DFT results

r2SCAN+SOC predicts that the (001) surface of BaCuSi [P213] (6.5 Å film) has a density of states within about 0.2 eV of the Fermi energy of 0.521 states/eV per atom.
rVV10 gives the (0001) surface plane of Li2ZnSi [P63/mmc] (4.1 Å thick film) a density of states within about 0.2 eV of the Fermi energy of 0.136 states/eV per atom.
DFT (LDA) predicts that the (110) surface plane of MgTiZn2 [Fm-3m] (6.7 Å thick film) has a density of states within about 0.2 eV of the Fermi energy of 0.757 states/eV per atom.
DFT-r2SCAN predicts that the (101) surface plane of Sc3Co2Zn [P4/mmm] (8.9 Å thick film) has a density of states within about 0.2 eV of the Fermi energy of 0.868 states/eV per atom.
DFT-r2SCAN predicts that Ba2AuSe [Pmmn] has a density of states within about 0.2 eV of the Fermi energy of 0.525 states/eV per atom, a Voigt–Reuss–Hill shear modulus of 15.25 GPa, a Young's modulus (Voigt–Reuss–Hill average) of 39.53 GPa, a Poisson's ratio (Hill) of 0.296, a longitudinal wave velocity of the polycrystalline aggregate of 2.919 km/s and an isotropic aggregate VS of 1.571 km/s.
DFT-PBEsol gives a (110) thin film of LaYInGa (around 8 angstroms thick, outermost indium swapped out for tin) a density of states within about 0.2 eV of the Fermi energy of 0.849 states/eV per atom.
DFT-PBEsol gives the (110) surface plane of Hf5Pd3 [P4/mmm] (11.4 Å thick film) a density of states within about 0.2 eV of the Fermi energy of 0.901 states/eV per atom.
DFT-PBEsol predicts that a (010) thin film of YPt2In (thickness: approx. 9 Å, indexing: ordered cell, substitution: Cd for outermost In) has a density of states within about 0.2 eV of the Fermi energy of 0.535 states/eV per atom.
DFT-PBEsol gives a (001) thin film of Zr2ZnC (thickness: approx. 9 Å, indexing: ordered cell, substitution: Hg for outermost Zn) a density of states within about 0.2 eV of the Fermi energy of 0.583 states/eV per atom.
r2SCAN+rVV10 gives the (11-20) surface plane of ZrNiGe [P63mc] (4.1 Å thick film) a density of states within about 0.2 eV of the Fermi energy of 0.499 states/eV per atom.
HSEsol predicts that W4Mo3 [C2/m] has a density of states within about 0.2 eV of the Fermi energy of 0.368 states/eV per atom.
BLYP gives the (110) surface of Nb5S2 [I4/mmm] (4.7 Å film) a density of states within about 0.2 eV of the Fermi energy of 1.067 states/eV per atom.
DFT (LDA) gives the (101) surface plane of TiW2 [I4/mmm] (11.9 Å thick film) a density of states within about 0.2 eV of the Fermi energy of 0.921 states/eV per atom.
DFT-PBEsol predicts that a (100) thin film of RuCoNiAl (around 7 angstroms thick, outermost aluminum swapped out for titanium) has a density of states within about 0.2 eV of the Fermi energy of 1.376 states/eV per atom, an electron spin polarization in an energy window around EF of -35.57 % and a maximum atom-resolved spin moment of 1.523 μ_B.
DFT (LDA) gives the (100) surface of Ni3Sn2Sb [Cmcm] (11.8 Å film) a density of states within about 0.2 eV of the Fermi energy of 0.635 states/eV per atom.
DFT-PBEsol predicts that the (100) surface of Cu2In2Sb [C2/m] (12.9 Å film) has a density of states within about 0.2 eV of the Fermi energy of 0.459 states/eV per atom.